{"compound": "melt-quenched amorphous Ge0.18As0.12Te0.469Se0.231", "method": "a learned potential", "density [g/cm³]": 4.919, "number density [atoms/nm³]": 29.58, "mean coordination": 2.552}
{"compound": "melt-quenched amorphous Ta0.61Ti0.39O2.305", "method": "r2SCAN+rVV10", "remark": "a learned potential made the glass", "density [g/cm³]": 6.456, "Young's modulus [GPa]": 102, "mean coordination of the cations": 5.63, "mean bond length [Å]": 1.952, "formation energy [eV/atom]": -3.11}
{"compound": "melt-quenched amorphous Sr0.47Al0.34Hf0.19O1.36", "method": "r2SCAN+rVV10", "remark": "a learned potential made the glass", "density [g/cm³]": 5.019, "Young's modulus [GPa]": 78.0, "mean coordination of the cations": 5.50, "mean bond length [Å]": 2.273, "formation energy [eV/atom]": -3.33}
{"compound": "melt-quenched amorphous Ti0.59Al0.18Zr0.18Si0.05O1.91", "method": "r2SCAN+rVV10", "remark": "a learned potential made the glass", "density [g/cm³]": 3.983, "Young's modulus [GPa]": 119, "mean coordination of the cations": 5.51, "mean bond length [Å]": 1.951, "formation energy [eV/atom]": -3.31}